r2SCAN shifted to the HSE06 gap predicts that K₂Mo₄O₁₃ in P-1 has a refractive index extrapolated to infinite wavelength of 2.03, an ε∞ of 4.12, a refractive index n (λ = 589 nm) of 2.09, a Δn(λ → ∞) of 0.042, a birefringence at a wavelength of 589 nm of 0.046 and a νd of 24.
r2SCAN+rVV10 shifted to the HSE06 gap gives C12H16CoN6O2S2 in P-1 a refractive index extrapolated to infinite wavelength of 1.77, an ε∞ of 3.13, a refractive index n (λ = 589 nm) of 1.82, a Δn(λ → ∞) of 0.210, a birefringence at a wavelength of 589 nm of 0.233 and a νd of 20.
r2SCAN+rVV10 shifted to the HSE06 gap gives Br₆LiNaRe in P-31c a refractive index extrapolated to infinite wavelength of 2.04, an ε∞ of 4.16, a refractive index n (λ = 589 nm) of 2.15, a Δn(λ → ∞) of 0.006, a birefringence at a wavelength of 589 nm of 0.014 and a direct absorption edge (α = 1 μm⁻¹) of 2.81 eV.
r2SCAN+rVV10 shifted to the HSE06 gap predicts that Rb4Dy3ScSe8 in R-3m has a refractive index extrapolated to infinite wavelength of 2.30, an ε∞ of 5.31, a refractive index n (λ = 589 nm) of 2.47, a Δn(λ → ∞) of 0.119, a birefringence at a wavelength of 589 nm of 0.173 and a direct absorption edge (α = 1 μm⁻¹) of 3.15 eV.
r2SCAN shifted to the HSE06 gap predicts that BiCuIrO₆ in Pc has a refractive index extrapolated to infinite wavelength of 3.82, an ε∞ of 14.6, a refractive index n (λ = 589 nm) of 3.13, a Δn(λ → ∞) of 0.419, a birefringence at a wavelength of 589 nm of 1.336 and a direct absorption edge (α = 1 μm⁻¹) of 1.31 eV.
r2SCAN+U+rVV10 shifted to the HSE06 gap gives CrF₆In in C2/m a refractive index extrapolated to infinite wavelength of 1.55, an ε∞ of 2.39, a refractive index n (λ = 589 nm) of 1.56, a Δn(λ → ∞) of 0.081, a birefringence at a wavelength of 589 nm of 0.085 and a νd of 64.
r2SCAN shifted to the HSE06 gap + spin-orbit coupling gives LiNPPa in P4/nmm a refractive index extrapolated to infinite wavelength of 3.86, an ε∞ of 14.9, a refractive index n (λ = 589 nm) of 4.39, a Δn(λ → ∞) of 0.490, a birefringence at a wavelength of 589 nm of 0.119 and a direct absorption edge (α = 1 μm⁻¹) of 0.67 eV.
r2SCAN shifted to the HSE06 gap predicts that SrGeO2S in Cmcm has a refractive index extrapolated to infinite wavelength of 1.92, an ε∞ of 3.67, a refractive index n (λ = 589 nm) of 1.96, a Δn(λ → ∞) of 0.030, a birefringence at a wavelength of 589 nm of 0.037 and a νd of 33.